Calculated properties

[HSE06] V_O+2F near the interface of a-SiO2 on a-InGaZnO4 (model 2), within non-crystalline SiO2, 5.7 Å from interface no. 1 (remark: one site in one model; not checked against measurements): binding energy (positive if bound) relative to 2 free F atoms (charge 0 before and after) = 10.51 eV, binding energy (positive if bound) relative to 2 free F atoms (Fermi level at the VBM of amorphous InGaZnO4) = 7.22 eV, binding energy (positive if bound) relative to 2 free F atoms (Fermi level at mid-gap of amorphous InGaZnO4) = 9.84 eV, binding energy (positive if bound) relative to 2 free F atoms (Fermi level at the CBM of amorphous InGaZnO4) = 10.51 eV
[HSE06] V_O–2F complex near the interface of a-Al2O3 on a-InGaZnO4, within non-crystalline Al2O3, 0.6 Å from interface no. 1 (remark: one site in one model; includes a wider rearrangement of the stack; not checked against measurements): binding energy (positive if bound) relative to 2 free F atoms (charge 0 before and after) = 11.99 eV